First-principles data

* missing oxygen atom in a low-density amorphous InGaZnO4 network of 5.24 g/cm³, S6 (168-atom structural model): HSE06 + transition-state theory with r2SCAN prefactors (remark: a learned potential made the glass; not checked against measurements; corrected for the glass's own relaxation) activation energy of the defect's diffusivity at charge +2, 100 to 400 °C 1.79 eV, log₁₀(D₀ / cm² s⁻¹) for charge state +2, 100–400 °C -0.3
* α-cristobalite SiO2(101) with a single-silanol density of 4.9 nm⁻², band of the symmetric Si-O stretch of O bonded to C and Si (mixed with the motion of the slab's own bonds; the lower in wavenumber of 2 such; one mode per cell) at the reacting site after the step O-H* + SiPh(OMe)3 → O-SiPh(OMe)2* + MeOH, in-plane cell area of 1.6 nm²: r2SCAN+rVV10 (remark: the product may have lower forms) mean length of the bonds involved in the stretch 1.639 angstrom, k∥ (Cartesian, interatomic, along the bond) 23.8 eV/Å²